Q: What does PBEsol give for the band of the antisymmetric N-C stretch of CH3 bonded to N (the higher in wavenumber of 2 such; one mode per cell) at the reacting site after the step SiMe2(NMe2)2 → SiMe2(NMe2)* + NMe2* on bare (0001) surface of α-Al2O3 (1.4 nm² cell) (remark: not checked against measurements; other bonds also changed, which the equation doesn't show; the product may have lower forms; rough, from few k-points)?
A: The infrared intensity per cell, sum of the two in-plane polarizations is 100 km/mol.

Task: estimate the r2SCAN+rVV10 result for the band of the Ge-Si stretch of SiH bonded to two Cl and Ge (one mode per cell) at the reacting site after the step SiH2Cl2(g) → SiHCl2* + H* (at two bonded surface atoms (bare Ge and bare Ge)) on Si(110) slab with H atoms on the remaining surface sites (1.3 nm² cell) (remark: not checked against measurements; the product may have lower forms).
Answer: integrated IR absorption intensity per cell, polarised along the surface normal 0.1 km/mol

Task: estimate the PBEsol result for the band of the bend of NH bonded to two Si (the lower in wavenumber of 2 such; one mode per cell) at the reacting site after the step N-H* + N-Hf(NH2)3* → (N)2Hf(NH2)2* + NH3 (earlier: HfCl4 binds at N-H and loses Cl as HCl, then NH3 replaces the grafted group's Cl with NH2, releasing HCl (three times)) on β-Si3N4(0001) (NH2: 6.0 nm⁻², NH: 6.0 nm⁻²) (1.5 nm² cell) (remark: not checked against measurements; the product may have lower forms; less sure, as it couples to atoms that were held).
Answer: integrated IR absorption intensity per cell, polarised along the surface normal 0.3 km/mol

Task: estimate the rev-vdW-DF2 result for the band of the symmetric Si-O stretch of OH bonded to Si (2 modes per cell) at the reacting site before the step O-H* + HfCl4 → O-HfCl3* + HCl on α-quartz SiO2(0001) with 9.7 geminal silanols per nm² (1.4 nm² cell) (remark: not checked against measurements; less sure, as it couples to atoms that were held).
Answer: integrated IR absorption intensity per cell, polarised along the surface normal 120 km/mol